compound; system; theory; remark; result
Si(100) 2×1 with both atoms of every dimer bearing one H; etch step (*Si)2(*SiH)SiH + HBr(g) → (*Si)(*SiH)SiHBr + *SiH (HBr breaking the Si-Si back bond), 1.18 nm² supercell; HSE06-D3(BJ)//r2SCAN+rVV10; not checked against measurements; "E_ads before reaction (negative = bound) -0.25 eV; reaction energy from the separated reactants to the product -0.29 eV"
α-cristobalite SiO2(101) with single silanols (one OH per surface Si) at 4.9 per nm²; reaction O-H* + AlEt3 → O-AlEt2* + C2H6 (first ligand exchange), 1.63 nm² supercell; ωB97M-V//r2SCAN+rVV10; not checked against measurements; "E_ads before reaction (negative = bound) -1.34 eV; reaction energy with both reactants and products at infinite separation -2.13 eV; best-site reaction energy including product desorption, from separated reactants to separated products (best of the sites found) -2.85 eV; reaction energy ΔE, separated reactants → adsorbed products (before desorption) -2.52 eV; desorption energy of the volatile product 0.39 eV"